First-principles data

formula & space group & case & functional & remark & result \\
\hline
Ti$_6$Ni$_7$Al$_{16}$ & Fm$\bar{3}$m, No. 225 & - & OFR2 & - & density of states within about 0.4 eV of the Fermi level 0.409 states/eV per atom \\
molybdenum monoarsenide & P3m1, No. 156 & phosphorus dopant on an arsenic site (P$_{As}$), site fraction 1/18 & r2SCAN & - & density of states within about 0.4 eV of the Fermi level 0.449 states/eV per atom \\
MgScPt & P-62m & (10-10) surface, 6.1 Å film & HSE03 & - & density of states within about 0.2 eV of the Fermi level 0.644 states/eV per atom \\
AcTlSe$_2$ & R$\bar{3}$m, No. 166 & (11$\bar{2}$0) facet, d$_{slab}$ = 9.0 Å & PET-MAD-S 1.6 (machine-learned potential) & - & surface energy 0.62 J/m2 \\
Cs$_3$KCl$_4$ & Cmmm, No. 65 & neutral potassium monovacancy (V$_{K}$), vs. pure elements, 32 atoms/cell & PBEsol & - & formation energy 5.07 eV \\
Ca$_2$Rh & Fm$\bar{3}$m, No. 225 & (111) facet, d$_{slab}$ = 3.9 Å & HSEsol & doubtful: it includes the strain energy of another functional's geometry & surface energy 0.62 J/m2 \\
Fe$_2$Pd$_3$Au & P4/mmm, No. 123 & - & PET-OMat-S (machine-learned potential) & - & volume 14.8 Å³/atom \\
Pt$_8$Al & I4/mmm, No. 139 & (100) facet, d$_{slab}$ = 12.4 Å & LDA & doubtful: it includes the strain energy of another functional's geometry & surface energy 2.88 J/m2 \\